DFT results

With r2SCAN, we obtain for spinel CdCr2O4 (space group #227) a calculated density of 5.84 g/cm3, an energy relative to competing phases of -32 meV/atom and a cohesive energy (E_coh) of 4.90 eV atom⁻¹. Measurements on CdCr2O4 (Fd-3m) find a density of 5.79 g/cm³ (cubic, 290 K).

With r2SCAN, we obtain for ScHfN (space group #187) a G-modulus of 84 GPa and a modulus of elasticity in tension of 208 GPa.

Calculations on baddeleyite-type ScOF (wavelength: 193, thickness: 2000, diameter: 50, bias: 3, gap: HSE06, bands: semilocal, electron mobility: 2, hole mobility: 1.5) with HSE06, without spin-orbit coupling (remark: with an input set by hand) yield a theoretical photodiode band gap of 6.40 eV.

Calculations on LaSbS3 (space group #62) with r2SCAN+rVV10 yield a cell volume per atom of 25.2 Å³/atom.

Calculations on NiGe(BO3)2 (space group #148) with r2SCAN+U yield a frequency of the softest optical mode at the Brillouin-zone center of 236 cm-1.

With r2SCAN, for one domain at 0 K, we obtain for MgZnO2 (space group #156) a magnitude of the longitudinal piezoelectric coefficient d33 along c of 16.4 pC/N.

Calculations on CuPtF6 (space group P-1) with r2SCAN+U yield a bulk modulus B0 of 47 GPa.

With r2SCAN, we obtain for the ZnIn5O8(100) surface (space group #216) a surface formation energy of 0.75 J/m^2.

With r2SCAN, we obtain for ZrTa2C2 (space group #166) an E_form of -0.83 eV atom⁻¹.

Calculations on zinc-blende GeSi (space group F-43m) with r2SCAN yield a r2SCAN-BTE κl ∥ a at 300 K of 135.01 W m⁻¹ K⁻¹, a b-axis lattice thermal conductivity at 300 K from the Boltzmann transport equation with r2SCAN of 135.01 W m⁻¹ K⁻¹, a c-axis phonon thermal conductivity κph at T = 300 K (Boltzmann transport equation, r²SCAN meta-GGA) of 135.01 W m⁻¹ K⁻¹, a phonon MFP at 50% of cumulative κL at 300 K from the Boltzmann transport equation with r2SCAN of 886.7 nm, an average lattice thermal conductivity κL at 300 K without isotope scattering (Boltzmann transport equation, r2SCAN) of 204.64 W m⁻¹ K⁻¹ and a 4ph scattering rate Γ_4ph normalised by the total rate for heat-carrying modes at 300 K (BTE with r2SCAN force constants) of 11.7 %.

With anisotropic Eliashberg theory in r2SCAN, we obtain for V5B6 (space group #65) a r2SCAN superconducting critical temperature from the anisotropic Eliashberg equations with any spin–orbit coupling (SOC) correction applied of 0.0 K.

With r2SCAN, we obtain for Na5YO4 (space group #71) a r2SCAN-BTE κl ∥ a at 300 K of 6.99 W m⁻¹ K⁻¹, a b-axis lattice thermal conductivity at 300 K from the Boltzmann transport equation with r2SCAN of 3.53 W m⁻¹ K⁻¹, a c-axis phonon thermal conductivity κph at T = 300 K (Boltzmann transport equation, r²SCAN meta-GGA) of 3.38 W m⁻¹ K⁻¹, a phonon MFP at 50% of cumulative κL at 300 K from the Boltzmann transport equation with r2SCAN of 20.6 nm, an average lattice thermal conductivity κL at 300 K without isotope scattering (Boltzmann transport equation, r2SCAN) of 4.63 W m⁻¹ K⁻¹ and a 4-phonon to total scattering rate ratio τ_4ph⁻¹/τ_tot⁻¹ for heat-carrying modes at 300 K (r2SCAN) of 8.1 %.

With an optimally tuned hybrid with spin-orbit coupling, we obtain for Y3CuGeSe7 (space group #173) a theoretical E_gap of 2.22 eV.

With r2SCAN+U, we obtain for SrCrO(BO3) (space group #62) an E_form of -2.81 eV atom⁻¹.

With r2SCAN, we obtain for the SrLaFeRuO6(111) surface (space group #7) a surface formation energy of 1.28 J/m^2.

With the Bethe-Salpeter equation for an X-ray absorption spectrum (on r2SCAN's bands), we obtain for Cs2PSe5 (space group #2) a σ_abs at the first P K-edge XAS peak (BSE) of 0.57 Mb.

Calculations on Sc10In3Te3 (space group #189) with r2SCAN yield an E_form of -0.74 eV atom⁻¹.

With r2SCAN+rVV10, we obtain for AgInGeSe4 (space group #82) (remark: without LO-TO splitting) a highest optical phonon frequency at Γ of 277 cm-1.

Calculations on CuGeAsTe (space group #31) with HSE06 yield an E_form of -0.12 eV atom⁻¹.

With r2SCAN, we obtain for Sr2Ga3 (space group #63) a calculated density of 4.59 g/cm3, an energy relative to competing phases of 9 meV/atom, a cohesive energy (E_coh) of 2.98 eV atom⁻¹ and an electronic DOS g(EF) of 0.50 per eV per atom.

With r2SCAN+rVV10, we obtain for BeCdSi2P4 (space group I-4) a bulk modulus B0 of 92 GPa.

With r2SCAN+rVV10, we obtain for Ge8Se7S (space group #2) (remark: without LO-TO splitting) a highest optical phonon frequency at Γ of 286 cm-1.

Calculations on Mo2BC (space group #63) with r2SCAN yield a cell volume per atom of 10.4 Å³/atom.

Calculations on the Ti5P3(010) surface (space group #62) with r2SCAN yield a workfunction of 4.01 eV.

With r2SCAN+rVV10, we obtain for the (101) surface of AgCuZnGeTe4 (space group I-4) a surface formation energy of 0.48 J/m^2.

Calculations on the NdFeGe2(100) surface (space group #11) with r2SCAN yield a workfunction of 3.29 eV.

Calculations on pyrite-type GeN2 (space group #205) with DD-RSH-CAM with spin-orbit coupling yield a theoretical E_gap of 4.09 eV.

Calculations on Li3SbO4 (space group #13) with DD-r2SCANH with spin-orbit coupling yield a DD-r²SCANH Eg(min. direct) − Eg(fundamental) of 0.14 eV.

With HSE06, we obtain for cubic spinel ZnGa2O4 (temperature: 300) a κL,c (300 K, BTE, HSE06) of 23.43 W m⁻¹ K⁻¹. In the lab, it shows a thermal conductivity of 22.13 W/(m K) (spinel, single crystal, 298 K).

Calculations on the (010) surface of Hg2ZnSe3 (space group Imm2) with r2SCAN+rVV10 yield an E_vac − E_VBM of 5.66 eV.

With r2SCAN, of the electrons alone, at long wavelengths, we obtain for pyrochlore Nd2Zr2O7 a linear birefringence of 0.000 and a refraction index of 2.108.

With G0W0 with spin-orbit coupling, we obtain for Zr3SiO8 (space group #121) a theoretical E_gap of 6.15 eV.